Computed values

With r2SCAN, we obtain for YInGe2 in P4/mmm, #123 an unscreened free-electron (Drude) plasma energy of 7.84 eV, a lowest principal unscreened plasma frequency of 7.27 eV, a first (lowest) plasmon energy of 14.48 eV, a Q_LSP (−ε′/ε″) at 633 nm of 1.0, an opaque-surface solar absorptance α_sol of 24 % and a luminous transmittance of a 10 nm thick film of 23 %.
With r2SCAN, we obtain for Y4Ag3 in I4/mmm, #139 an unscreened free-electron (Drude) plasma energy of 3.21 eV, a lowest principal unscreened plasma frequency of 2.18 eV, a first (lowest) plasmon energy of 11.42 eV, an opaque-surface solar absorptance α_sol of 47 %, a luminous transmittance of a 10 nm thick film of 31 % and a width of the energy range where the principal components of Re ε differ in sign of 0.00 eV.
With r2SCAN, we obtain for Au9In4 in P-43m an unscreened free-electron (Drude) plasma energy of 4.47 eV, a first (lowest) plasmon energy of 10.63 eV, a Q_LSP (−ε′/ε″) at 633 nm of 1.2, an opaque-surface solar absorptance α_sol of 23 %, a luminous transmittance of a 10 nm thick film of 22 % and an interband ε2 averaged over 800–2500 nm of 77.
Calculations on ordered Hf0.5Ti1.5Pd in P4mm, #99 with r2SCAN yield an unscreened free-electron (Drude) plasma energy of 4.23 eV, a lowest principal unscreened plasma frequency of 3.42 eV, a first (lowest) plasmon energy of 12.39 eV, a Q_LSP (−ε′/ε″) at 633 nm of 0.33, an opaque-surface solar absorptance α_sol of 39 % and a luminous transmittance of a 10 nm thick film of 20 %.
Calculations on Zr4N in Pm-3m, #221 with r2SCAN yield an unscreened free-electron (Drude) plasma energy of 4.48 eV, a first (lowest) plasmon energy of 12.43 eV, a Q_LSP (−ε′/ε″) at 633 nm of 0.03, an opaque-surface solar absorptance α_sol of 41 %, a luminous transmittance of a 10 nm thick film of 23 % and an interband ε2 averaged over 800–2500 nm of 33.
Calculations on HfRhZn11 in C2/m, #12 with r2SCAN yield an unscreened free-electron (Drude) plasma energy of 4.41 eV, a lowest principal unscreened plasma frequency of 4.10 eV, a first (lowest) plasmon energy of 13.63 eV, a Q_LSP (−ε′/ε″) at 633 nm of 0.20, an opaque-surface solar absorptance α_sol of 36 % and a luminous transmittance of a 10 nm thick film of 24 %.
Calculations on BaSn2Te4 in I422, #97 with r²SCAN+rVV10 yield an unscreened free-electron (Drude) plasma energy of 3.16 eV, a lowest principal unscreened plasma frequency of 2.20 eV, a first (lowest) plasmon energy of 1.29 eV, a width of the transparent region above the plasmon frequency of 0.00 eV, an opaque-surface solar absorptance α_sol of 64 % and a luminous transmittance of a 10 nm thick film of 43 %.
With r2SCAN, we obtain for Ni6RhPt in P4/mmm, #123 an unscreened free-electron (Drude) plasma energy of 6.34 eV, a lowest principal unscreened plasma frequency of 6.25 eV, a Q_LSP (−ε′/ε″) at 633 nm of 0.55, an opaque-surface solar absorptance α_sol of 27 %, a luminous transmittance of a 10 nm thick film of 16 % and a width of the energy range where the principal components of Re ε differ in sign of 0.00 eV.